crystal	system	functional	remark	result
homogeneous gas-phase protolytic reaction between WO2Cl2 and CH3SH producing WO2(CH3S)Cl and HCl	-	ωB97X-D3(BJ)	-	298 K reaction entropy at 1 bar -9.5 J/(mol K); ΔZPE of reaction -4.1 kJ/mol
addition CrO2Cl2(g) + NH3(g) → CrO(NH2)(OH)Cl2(g)	-	ωB97X-D3(BJ)	spin-contaminated; hybrids probably favor this open-shell state too much	298 K reaction entropy at 1 bar -129.0 J/(mol K); ΔZPE of reaction 0.8 kJ/mol
gas-phase reaction between SiH3N(CH3)2 and CF3 yielding SiH3N(CH2)(CH3) and CHF3 by abstraction	-	ωB97X-D3(BJ)	-	298 K reaction entropy at 1 bar 6.9 J/(mol K); ΔZPE of reaction -1.9 kJ/mol
gas-phase abstraction Rh(MeCp)(chd) + NH2 → Rh(cyclo[C(CH2)CHCHCHCH])(chd) + NH3	chd: 1,3-cyclohexadiene	ωB97X-D3(BJ)	-	298 K reaction entropy at 1 bar 0.0 J/(mol K); ΔZPE of reaction 3.6 kJ/mol
exchange reaction HfI4(g) + Al(N(CH3)2)3(g) → Hf(N(CH3)2)I3(g) + Al(N(CH3)2)2I(g)	-	ωB97X-D3(BJ)	-	298 K reaction entropy at 1 bar 37.9 J/(mol K); ΔZPE of reaction 0.4 kJ/mol
gas-phase reaction [Zn(Me-amd)2]2 → 2 Zn(Me-amd)2	Me-amd: N,N'-dimethylacetamidinato	PBE0-D3(BJ)	not checked against measurements	entropy of reaction, ΔS_rxn (T = 298 K, P = 1 bar) 221 J/(mol K)
homogeneous gas-phase protolytic reaction between Al(C2H5)(CH3O)2 and CH3OH producing Al(CH3O)3 and C2H6	-	ωB97X-D3(BJ)	-	298 K reaction entropy at 1 bar -21.5 J/(mol K); ΔZPE of reaction 2.4 kJ/mol
the gas-phase protolysis TaBr5 + CH3SH → Ta(CH3S)Br4 + HBr	-	ωB97X-D3(BJ)	-	298 K reaction entropy at 1 bar -13.4 J/(mol K); ΔZPE of reaction -3.2 kJ/mol
gas-phase reaction HfCpCl3 + HOSiH2OSiH2OH → Hf(OSiH2OSiH2OH)CpCl2 + HCl	second reactant: a molecular model of a pair of neighbouring silanols; surface modeled: silica	ωB97X-D3(BJ)	the new group bends back onto the metal, which a surface may not allow	298 K reaction entropy at 1 bar -71.1 J/(mol K); ΔZPE of reaction -8.0 kJ/mol
gas-phase oxidative addition of SiH2Cl2 to (acetylacetonato)(1,5-cyclooctadiene)iridium, giving Ir(SiH2Cl)(acac)(cod)Cl	acac: acetylacetonate, cod: 1,5-cyclooctadiene	ωB97X-D3(BJ)	-	298 K reaction entropy at 1 bar -191.3 J/(mol K); ΔZPE of reaction 8.9 kJ/mol
insertion reaction SnCl2 + GeH2 → Sn(GeH2Cl)Cl in the gas phase	-	ωB97X-D3(BJ)	the bond is only partly broken in the product	298 K reaction entropy at 1 bar -149.4 J/(mol K); ΔZPE of reaction 13.4 kJ/mol
formation of RuH(C6H6)F from Ru(C6H6) and HF by gas-phase oxidative addition	-	ωB97X-D3(BJ) (ωB97X-V for some structures)	-	298 K reaction entropy at 1 bar -136.5 J/(mol K); ΔZPE of reaction 6.8 kJ/mol
gas-phase reaction CrCp2 + H2O → CrCp(OH) + CpH	-	PBE0-D3(BJ)	not checked against measurements; a ground state's spin is unsure	entropy of reaction, ΔS_rxn (T = 298 K, P = 1 bar) 63 J/(mol K)
the gas-phase protolysis MoF6 + CH3C(O)OH → Mo(CH3C(O)O)F5 + HF	-	ωB97X-D3(BJ)	-	298 K reaction entropy at 1 bar -1.8 J/(mol K); ΔZPE of reaction -9.2 kJ/mol
gas-phase protolytic ligand exchange between TiBr4 and CH3CH(CH3)OH forming Ti(CH3CH(CH3)O)Br3 and HBr	-	ωB97X-D3(BJ)	-	298 K reaction entropy at 1 bar -11.7 J/(mol K)
vapor-phase conversion of ZrHF3 and BH3 into ZrH2F2 and BH2F by exchange of ligands	-	ωB97X-D3(BJ)	-	298 K reaction entropy at 1 bar 15.0 J/(mol K); ΔZPE of reaction 0.1 kJ/mol
gas-phase reaction Hf(CH3O)(MeCp)2(CH3) + SiH3NHSiH3 → Hf(N(SiH3)2)(CH3O)(MeCp)(CH3) + MeCpH	second reactant: a molecular model of an imide bridge; surface modeled: silicon nitride; MeCpH: 1-methylcyclopentadiene	ωB97X-D3(BJ)	-	298 K reaction entropy at 1 bar 33.0 J/(mol K)
gas-phase oxidative addition Rh(acac)(cod) + N2H4 → Rh(acac)(NH2)2(cod)	acac: acetylacetonate, cod: 1,5-cyclooctadiene	ωB97X-D3(BJ)	-	298 K reaction entropy at 1 bar -169.8 J/(mol K); ΔZPE of reaction 1.8 kJ/mol
the gas-phase protolysis Nb(OH)Cl4 + H2O → Nb(OH)2Cl3 + HCl	-	ωB97X-D3(BJ)	-	298 K reaction entropy at 1 bar -14.3 J/(mol K); ΔZPE of reaction -4.4 kJ/mol
the gas-phase ligand exchange TiH2Cl2 + SiH4 → TiH3Cl + SiH3Cl	-	ωB97X-D3(BJ)	-	298 K reaction entropy at 1 bar 8.7 J/(mol K); ΔZPE of reaction -2.7 kJ/mol
the gas-phase insertion RuF5 + SiF2 → Ru(SiF3)F4	-	ωB97X-D3(BJ)	a species has a lower, rearranged form	298 K reaction entropy at 1 bar -166.2 J/(mol K); ΔZPE of reaction 8.4 kJ/mol
exchange reaction PtCl2(CO)2(g) + Al(N(CH3)2)3(g) → Pt(N(CH3)2)Cl(CO)2(g) + Al(N(CH3)2)2Cl(g)	-	ωB97X-D3(BJ)	-	298 K reaction entropy at 1 bar 14.0 J/(mol K); ΔZPE of reaction 0.1 kJ/mol
the gas-phase reaction MoOCl4 + Si(OCH3)(OSiH3)3 → Mo(OSi(OSiH3)3)(CH3O)Cl4	second reactant: a molecular model of a methoxy group; surface modeled: silica	ωB97X-D3(BJ)	-	298 K reaction entropy at 1 bar -214.3 J/(mol K); ΔZPE of reaction 6.0 kJ/mol
homogeneous gas-phase protolytic reaction between W(CH3)6 and CH3OH producing W(CH3O)(CH3)5 and CH4	-	ωB97X-D3(BJ)	-	298 K reaction entropy at 1 bar -22.3 J/(mol K); ΔZPE of reaction 1.3 kJ/mol